Computed values

Ti8CN7 (space group Cmmm)
functional: r²SCAN
DOS within ~0.4 eV of EF: 0.384 states/eV per atom

ordered Si0.5Sn0.5 (space group P3m1)
functional: PET-OMAD-S (machine-learned potential)
ΔHf: 0.14 eV per atom

Ti2HfMoC4 (titanium hafnium molybdenum carbide) (space group C2/m), +1.2% uniaxial strain along [010]
functional: rSCAN
DOS within ~0.2 eV of EF: 0.316 states/eV per atom

tetragonal lead titanate (space group P4mm), -1.5% uniaxial strain along [110]
functional: PBE
remark: without LO-TO splitting
highest-frequency Γ mode without LO–TO splitting: 750 cm-1
measured: unstrained PbTiO3 (tetragonal, P4mm): highest zone-centre phonon = 794 cm⁻¹ (single crystal, A1(LO3) mode, Raman)

WHfEuKO6 (space group F-43m), at 6 GPa
functional: MACE-MPA-0 (machine-learned potential)
V/N: 13.2 Å^3/atom

Li2BiNbO6 (lithium bismuth niobium oxide) (space group Amm2)
functional: LAK
remark: doubtful
hole effective mass (harmonic mean over directions): 3.354 m_0

Sc2TiAlO6 (space group P4/mmm)
functional: r²SCAN
density: 4.210 g cm⁻³
mean NN distance: 1.993 Å
lattice constant a: 5.242 Å
lattice parameter c: 3.743 Å
mean distance between the scandium site and the 12 closest atoms: 2.630 Å

Mn2Fe3Ni5 (space group P2/m), -3% biaxial strain in the (001) plane
functional: PBE
net spin moment: 1.51 μ_B/atom

SnSi3CGe3 (space group Cm), +1% uniaxial strain along [100]
functional: HSE06@PBE
remark: doubtful: the step to a band edge, which was taken from another method's bands, may not hold here
calculated direct band gap: 0.520 eV

NbTa2SbO10 (space group Pm), +2% uniaxial strain along [100]
functional: PBE
V/N: 14.4 Å^3/atom

ordered Hg0.5Zn0.5Te (space group P3m1), +1.5% uniaxial strain along [0001]
functional: PBEsol
lattice constant a: 4.417 Å
lattice parameter c: 7.436 Å
density: 6.890 g cm⁻³
mean NN distance: 2.695 Å
shortest center-to-vertex distance in the Hg coordination polyhedron: 2.795 Å
d_max from Hg to its first coordination shell: 2.809 Å

Mn-Au-Al compound Mn2AuAl (space group Pmmm), +0.75% biaxial strain in the (001) plane
functional: PET-OMat-S (machine-learned potential)
total energy per atom referenced to zero strain: 0.920 meV per atom
average of the two in-plane principal stresses (tension taken as positive): 1.299 GPa